diffusion of the pair of substitutional As and a vacancy on Si sites along the (011) twin boundary in C54 TiSi2, axes ordered a < b < c by RPBE (remark: not checked against measurements) → E_seg relative to the same defect in bulk TiSi2 (negative = bound) -0.57 eV